DFT results

| Crystal | System | Functional | Remark | Transition level above valence band of orthorhombic Hf0.5Zr0.5O2 (+1/0) [eV] |
|---|---|---|---|---|
| near-interface H interstitial in the o-Hf0.5Zr0.5O2(100)/a-Al2O3 stack | within amorphous Al2O3, 3.6 Å off interface 1, attached to 1 O in charge state q = +1, to 2 Al in charge state q = -1 | r²SCAN | one site in one model; one charge is only metastable; includes a wider rearrangement of the stack; the same calculation in HSE06 missed its lab check | 4.65 |